| crystal | case | theory | remark | work function φ [eV] |
|---|---|---|---|---|
| Ti4Se4TeS3 | sheet | DFT-PBE | doubtful | 5.25 |
| CdSnSe2 | atomically thin sheet, at the lattice parameters of SnGeSe2 | DFT-PBE | doubtful | 4.19 |
| ordered Hf0.25Ti0.75Se1.5S0.5 | atomically thin sheet | DFT-PBEsol | doubtful | 5.40 |
| TaZrHfS6 | atomically thin sheet, under an in-plane biaxial strain of +3% | DFT-PBEsol | - | 5.31 |
| MoTaSe4 | sheet | DFT-PBE | - | 5.42 |
| InAuS2 | atomically thin sheet, at the lattice parameters of AuInSe2 | PW91 | doubtful | 4.85 |
| MoWTaS6 | atomically thin sheet, under an in-plane biaxial strain of +2.4% | DFT-r2SCAN | - | 5.97 |
| CoCr3S4Br4 | atomically thin sheet | DFT-PBEsol | - | 5.72 |
| NbS2 (niobium disulfide) | atomically thin sheet, uniaxially strained in-plane by +3%, normal to a shortest lattice vector | DFT-PBE | - | 6.10 |
| NbHfS4 | atomically thin sheet, at the lattice parameters of HfNbSe4 | MS2 | - | 5.45 |
| ordered HfS0.25Se0.25Te1.5 | atomically thin sheet, at the lattice parameters of Mo4SSeTe6 | DFT-PBE | doubtful | 4.43 |
| SnVS4 | atomically thin sheet, uniaxially strained in-plane by +2%, normal to a shortest lattice vector | DFT-PBEsol | - | 5.93 |
| GeSc2SeTe3 | atomically thin sheet | DFT-HSE06 | doubtful | 5.25 |
| CuO | sheet, +2.4% uniaxial strain in its plane, at right angles to a shortest lattice vector | DFT-PBEsol | - | 5.08 |
| WTeSe6 | atomically thin sheet | DFT-PBE | doubtful | 5.27 |
| ordered SnS1.25Te0.5Se0.25 | atomically thin sheet | DFT (LDA) | doubtful | 5.14 |
| V3S2Se4 | sheet, on the lattice of Sn3S2Se4 | DFT-PBEsol | doubtful | 5.42 |
| VSSe | atomically thin sheet | DFT-PBEsol | - | 5.67 |
| ordered Zr0.5Hf0.5SeTe | atomically thin sheet, at the lattice parameters of ZrTiSe2Te2 | DFT-HSE06 | doubtful: this k-mesh is coarse for a metal | 4.63 |
| SnMoS2Se2 | atomically thin sheet | DFT-PBEsol | - | 5.39 |
| NbBiSe4 | atomically thin sheet, uniaxially strained in-plane by +1.5%, normal to a shortest lattice vector | DFT-PBE | - | 5.76 |
| VSnS2Se2 | sheet | WC | doubtful | 5.39 |
| WNb3S4Se4 | atomically thin sheet | DFT (LDA) | doubtful | 5.79 |
| Zr2SnPtTe8 | sheet | DFT (LDA) | - | 5.00 |
| SnSSe | atomically thin sheet, at the lattice parameters of MoSSe | DFT-r2SCAN | doubtful | 5.50 |
| TaSnS3Se | sheet | rSCAN | - | 5.41 |
| ordered Hf0.5Zr0.5NbSe4 | atomically thin sheet, at the lattice parameters of HfZrTi2Se8 | DFT-PBE | - | 5.05 |
| ZrMoS4 | sheet, +0.5% biaxial strain in its plane | RPBE | - | 6.04 |
| VSnSe3S | sheet, +1.6% biaxial strain in its plane | DFT-PBEsol | - | 5.43 |
| Ni2AsI | atomically thin sheet | PW91 | doubtful | 4.95 |
| Ga2SeTe2 | atomically thin sheet | DFT-PBE | - | 4.84 |
| TaSnSe4 | sheet, -3% uniaxial strain along a shortest lattice vector | DFT-PBEsol | - | 5.25 |